Calculated properties

ωB97X-D3(BJ) predicts that the product complex of the gas-phase ligand exchange GeCl4 + Zn(C2H5)2 → GeCl3CH2CH3 + Zn(C2H5)Cl (singlet) has an entropy at 298 K and 1 bar relative to the separated reactants of -153.3 J/(mol K) and a total Hirshfeld charge on the first reactant's atoms of -0.23 e.
ωB97X-D3(BJ) predicts that the post-reaction complex of the abstraction RuCl4 + SiH3 → RuCl3 + SiH3Cl in the gas phase (doublet) (remark: a ground state's spin is unsure) has an entropy at 298 K and 1 bar relative to the separated reactants of -147.0 J/(mol K).
ωB97X-D3(BJ) predicts that the product complex of the gas-phase reaction RuCp2 + SiH(OSiH3)3 → RuHCp + Si(OSiH3)3(cyclo[CHCHCHCHCH]) (singlet; second reactant: a molecular model of a hydride; surface modeled: silica) has an entropy at 298 K and 1 bar relative to the separated reactants of -188.1 J/(mol K) and a total Hirshfeld charge on the first reactant's atoms of 0.11 e.
ωB97X-D3(BJ) predicts that the reactant complex of the gas-phase ligand exchange MoO2Cl2 + SiH3N(CH3)2 → MoO2(N(CH3)2)Cl + SiH3Cl (singlet) has an entropy at 298 K and 1 bar relative to the separated reactants of -197.2 J/(mol K) and a total Hirshfeld charge on the first reactant's atoms of -0.20 e.